DFT results

The (10-17) facet of Co3Fe4 (space group R-3m) was studied in r2SCAN, where its surface energy equals 2.61 J/m2.
The (10-6) facet of Ba2Cd3O5 (space group C2/m) was studied in r2SCAN, where its surface energy equals 0.73 J/m2.